Calculated properties

According to TASK, ordered HgSn0.5Si0.5P2 in C2 has a theoretical VBM–CBM gap of 1.38 eV.
At the AM05 level, Pt2CoGe4 in C2/m shows a theoretical VBM–CBM gap of 0.00 eV.
At the SOGGA level, CuCd4O5 in R3m (at 8 GPa) shows a theoretical VBM–CBM gap of 0.00 eV.
At the PBEsol+DMFT level, NiAl2 in I4/mcm shows a theoretical VBM–CBM gap of 0.00 eV.
At the DD-RSH-CAM level, ordered Ba0.75Ca0.25S in I4/mmm shows a theoretical VBM–CBM gap of 3.79 eV.
According to HSE03, FeTlSe2 in C2/m (-3% uniaxial strain along [010], other dimensions held) (remark: not the ground state; doubtful) has a theoretical VBM–CBM gap of 0.00 eV. Experiment gives unstrained FeTlSe2 (C2/m) a band gap of 0.68 eV (electrical conductivity vs temperature).
According to HSE06 hybrid DFT, ZrCr4Se8 in P-3m1 (+1.5% biaxial strain in the (0001) plane) has a theoretical VBM–CBM gap of 0.00 eV.
At the evGW0@r²SCAN level, Mg3Al3Si2TaO14 in P321 shows a theoretical VBM–CBM gap of 7.44 eV.
According to DFT (PBEsol), ZrPt6Cu in P4/mmm (at 8 GPa) has a theoretical VBM–CBM gap of 0.00 eV.
According to HSE06 hybrid DFT, L12 Pt3Ti (-1% uniaxial strain along [110]) has a theoretical VBM–CBM gap of 0.00 eV.
According to PBEsol+DMFT, ZnLi3Co8Ge4 in I4/mmm has a theoretical VBM–CBM gap of 0.00 eV.
At the HSE06+D3(BJ) level, PS in C2/m (on the lattice of AsS) shows a theoretical VBM–CBM gap of 0.52 eV.